r2SCAN+rVV10 predicts that Sr6HfO8 (space group Fm-3m) has a mean atomic volume of 17 Å³ per atom.